DFT results

According to DFT-PBEsol, FrK2Au3Bi2 (R-3m) has a formation energy of -0.33 eV atom⁻¹.

At the DFT-r2SCAN level, RbIn3 (I-4m2) shows a formation energy of -0.25 eV atom⁻¹.